Ba2GeS4 (No. 11) by r2SCAN meta-GGA -> shear modulus 17 GPa, Young's modulus 42 GPa
K2Ag4Se3 (C2/m) by r2SCAN meta-GGA -> shear modulus 13 GPa, Young's modulus 34 GPa
Mn2Sb2O7 (No. 227) by r2SCAN meta-GGA -> shear modulus 96 GPa, Young's modulus 243 GPa
Mg5Zn6 (No. 156) by r2SCAN meta-GGA -> shear modulus 28 GPa, Young's modulus 72 GPa